Calculations on Cu3TaSe2S2 (Cmm2) with PBEsol yield a cell volume per atom of 20.8 A^3/atom.
With MACE-MPA-0 (machine-learned potential), we obtain for Ni4CuAgTe8 (F-43m) a cell volume per atom of 23.7 A^3/atom.